Simulation summary

NaLiTa2O6 (space group R3), 23% unlike-species pairs, R3 ordering
functional: DFT (PBEsol)
total energy minus that of the R3 configuration in which 100% of pairs are unlike: 197.3 meV atom⁻¹

Na2ScInCl6 (space group R3), 38% unlike-species pairs, R3 ordering
functional: HSE06 hybrid DFT
remark: doubtful: it includes the strain energy of another functional's geometry
total energy minus that of the R3 configuration in which 100% of pairs are unlike: 6.968 meV atom⁻¹

Mg2RuFeO6 (space group R3), 23% unlike-species pairs, R3 ordering
functional: rVV10
remark: doubtful: it includes the strain energy of another functional's geometry
total energy minus that of the R3 configuration in which 100% of pairs are unlike: 47.27 meV atom⁻¹

ZnAl2SnO6 (space group R3), 23% unlike-species pairs, R3 ordering
functional: DFT (PBEsol)
total energy minus that of the R3 configuration in which 100% of pairs are unlike: 34.89 meV atom⁻¹

NaBi2TaO6 (space group R3), R3 order with 50% unlike pairs
functional: DFT (PBEsol)
total energy minus that of the R3 configuration in which 100% of pairs are unlike: 23.15 meV atom⁻¹